Simulation summary

| crystal | space group | case | method | work function [eV] |
|---|---|---|---|---|
| (10-12) TiCr2AlC2 surface | P63/mmc | top layer Cr, then a half layer of Al2C2, Cr, C and 2 Ti | r²SCAN | 4.05 |
| (010) Sr3CuFe2O8 surface | Pmmm | top layer CuFe2O5, then Sr3O3 | r²SCAN | 5.91 |
| (101) Ge5AsTe4 surface | I4/mmm | top layer Ge, then As | r2SCAN+rVV10 | 4.50 |
| SmAu2In | Fm-3m | (111) surface, ending in half a plane of In over Au | r²SCAN | 4.29 |
| (10-11) AgZnAl2 surface | R-3m | top layer Zn, then Al | r²SCAN | 4.18 |
| (113) W3Al8 surface | C2/m | top layer W, then WAl8 | r²SCAN | 4.47 |
| (10-11) AgMn3Cr8S16 surface | R3m | top layer a half layer of S, then Cr | r²SCAN | 5.67 |
| NbPSe | Immm | (010) surface, ending in P over Nb2Se2 | r²SCAN | 5.22 |
| YZnGe | P63/mmc | (0001) surface, ending in Zn over Ge | r²SCAN | 4.71 |
| (101) MnAlSi surface | I4mm | top layer a half layer of Si, then Al | r²SCAN | 4.11 |
| (001) ThRhSi3 surface | I4mm | top layer Th, then Si | r²SCAN | 2.73 |
| (101) SrRh2P2 surface | I4/mmm | top layer P, then Rh | r²SCAN | 4.42 |
| (110) Ni3CdN surface | Pm-3m | top layer 2 Ni, then NiCdN | r²SCAN | 4.45 |
| (0001) CaAuSb surface | P63mc | top layer a half layer of Ca, then Sb | r²SCAN | 2.03 |
| (010) CaNiGa4 surface | Cmcm | top layer Ga, then Ca | r²SCAN | 3.94 |
| (111) CsCl-type VFe surface | - | top layer V, then Fe | r²SCAN | 3.63 |
| (100) Zr3GaO surface | Cmcm | top layer Zr3GaO, then Zr3GaO | r²SCAN | 3.23 |
| (101) Sc2Rh4InAl surface | P4/mmm | top layer Rh, then InAl | r²SCAN | 4.66 |
| (311) Sc2TiRh5B2 surface | P4/mbm | top layer ScRhB, then Sc | r²SCAN | 4.05 |
| (110) In2IrO6 surface | P42/mnm | top layer O, then 2 O | r²SCAN | 6.57 |
| (001) Ta6MoPt surface | I4/mmm | top layer MoPt, then 2 Ta | r²SCAN | 4.08 |
| (001) Zr2CuZn3 surface | Pmm2 | top layer a half layer of Zn, then Zn, Zr and Cu | r²SCAN | 4.13 |
| (101) LuB2C2 surface | P4/mbm | top layer Lu, then BC | r²SCAN | 2.84 |
| (123) Y3Ag3Ga8 surface | Immm | top layer Ga, then Ga and YAgGa | r²SCAN | 4.20 |